DFT results

[r2SCAN] Cu3NbS4 [I-42m]: elastic modulus C33 = 106.4 GPa, elastic modulus C44 = 24.91 GPa, νH = 0.388, polycrystalline longitudinal elastic wave velocity vl = 4.969 km s⁻¹, shear sound speed (polycrystalline) = 2.130 km s⁻¹, ΘD (elastic) = 270.1 K
[PBEsol] NbMoAlC [P-3m1]: elastic modulus C33 = 326.6 GPa, elastic modulus C44 = 152.9 GPa, νH = 0.238, polycrystalline longitudinal elastic wave velocity vl = 7.265 km s⁻¹, shear sound speed (polycrystalline) = 4.262 km s⁻¹, ΘD (elastic) = 588.5 K
[PBEsol] Pb4MgS2Se3 [R-3m]: elastic modulus C33 = 87.06 GPa, elastic modulus C44 = 43.83 GPa, νH = 0.281, polycrystalline longitudinal elastic wave velocity vl = 3.628 km s⁻¹, shear sound speed (polycrystalline) = 2.002 km s⁻¹, ΘD (elastic) = 225.1 K
[HSE06] BeGeN2 [I-42d]: elastic modulus C33 = 369.9 GPa, elastic modulus C44 = 210.6 GPa, νH = 0.204, polycrystalline longitudinal elastic wave velocity vl = 9.206 km s⁻¹, shear sound speed (polycrystalline) = 5.611 km s⁻¹, ΘD (elastic) = 883.0 K
[HSE06] TaZrSe2 [P63/mmc]: elastic modulus C33 = 326.0 GPa, elastic modulus C44 = 4.98 GPa, νH = 0.358
[PBEsol] Na3Ca3Sb2Bi [P-62m]: elastic modulus C33 = 70.12 GPa, elastic modulus C44 = 24.51 GPa, νH = 0.219, polycrystalline longitudinal elastic wave velocity vl = 3.932 km s⁻¹, shear sound speed (polycrystalline) = 2.359 km s⁻¹, ΘD (elastic) = 253.7 K
[r2SCAN] Sc2FeAl4Sn2 [I4/mmm]: elastic modulus C33 = 180.9 GPa, elastic modulus C44 = 30.89 GPa, νH = 0.270, polycrystalline longitudinal elastic wave velocity vl = 5.684 km s⁻¹, shear sound speed (polycrystalline) = 3.189 km s⁻¹, ΘD (elastic) = 396.9 K
[rev-vdW-DF2] ordered NbS0.5Se1.5 [P3m1]: elastic modulus C33 = 49.91 GPa, elastic modulus C44 = 4.19 GPa, νH = 0.319
[PBEsol] Ti3Co4Cu [R-3m]: elastic modulus C33 = 324.4 GPa, elastic modulus C44 = 37.65 GPa, νH = 0.412, polycrystalline longitudinal elastic wave velocity vl = 5.772 km s⁻¹, shear sound speed (polycrystalline) = 2.237 km s⁻¹, ΘD (elastic) = 330.1 K
[PBEsol] LiPbTeF [P4/nmm]: elastic modulus C33 = 57.00 GPa, elastic modulus C44 = 23.52 GPa, νH = 0.303, polycrystalline longitudinal elastic wave velocity vl = 3.268 km s⁻¹, shear sound speed (polycrystalline) = 1.737 km s⁻¹, ΘD (elastic) = 208.2 K
[r²SCAN+D3(BJ)] TaSn3SSe7 [P3m1]: elastic modulus C33 = 32.85 GPa, elastic modulus C44 = 9.94 GPa, νH = 0.243
[PBEsol] NaZnCoH6 [P312]: elastic modulus C33 = 41.01 GPa, elastic modulus C44 = 9.64 GPa, νH = 0.306, polycrystalline longitudinal elastic wave velocity vl = 4.651 km s⁻¹, shear sound speed (polycrystalline) = 2.457 km s⁻¹, ΘD (elastic) = 393.0 K